{"formula": "Sc3Hf2AlRh6", "sg": "Immm", "xc": "BLYP", "remark": "doubtful: it includes the strain energy of another functional's geometry", "energy of mixing from ScHfRh2 and ScAlRh2 in the Fm-3m structure [meV/atom]": 13.50}